With r²SCAN on HSE06 geometries, we obtain for the complex formed by a substitutional Au dopant and a substitutional C dopant in silicon-I (net charge -1, S = 1 spin state, roughly trigonal (C_3v)) an integrated spin density summed over all Au sites of 0.36 electrons, an integrated spin density summed over all C sites of 0.02 electrons and an integrated spin density summed over all Si sites of 1.62 electrons.
With PBEsol on HSE06 geometries, we obtain for Au substituting for Si in beta-silicon nitride (q = +1, S = 1, approximate C1 symmetry) an integrated spin density summed over all Au sites of 0.35 electrons, an integrated spin density summed over all N sites of 1.58 electrons and an integrated spin density summed over all Si sites of 0.07 electrons.